First-principles data

orthorhombic TiGaSi [Cmcm, no. 63], (131)-oriented surface | r²SCAN | workfunction: 4.2 eV
triclinic Ti7Ta8PtC16 [P-1, no. 2], (013)-oriented surface | r²SCAN | workfunction: 3.9 eV
rhombohedral IrSi64 [R-3m, no. 166], (02-21)-oriented surface | r²SCAN | workfunction: 4.6 eV
orthorhombic CaPd5P2 [Immm, no. 71], (110)-oriented surface | r²SCAN | workfunction: 3.8 eV
rhombohedral Y2CTe [R-3m, no. 166], (10-17)-oriented surface | r²SCAN | workfunction: 4.2 eV
hexagonal dihafnium sulfide (Hf2S) [P63/mmc, no. 194], (10-10)-oriented surface | r2SCAN+rVV10 | workfunction: 4.3 eV
rhombohedral Sc8N5 [R-3m, no. 166], (10-17)-oriented surface | r2SCAN+rVV10 | workfunction: 3.2 eV
orthorhombic TmAuGa2 [Cmcm, no. 63], (021)-oriented surface | r²SCAN | workfunction: 3.4 eV
cubic Sc3SnC [Pm-3m, no. 221], (310)-oriented surface | r2SCAN+rVV10 | workfunction: 3.2 eV
orthorhombic GdMg2Rh [Cmcm, no. 63], (010)-oriented surface | r²SCAN | workfunction: 2.9 eV
trigonal FeCo4Al [P3m1, no. 156], (11-20)-oriented surface | r²SCAN | workfunction: 4.9 eV
orthorhombic TmNiSi2 [Cmcm, no. 63], (111)-oriented surface, spin polarization neglected | r²SCAN | workfunction: 4.3 eV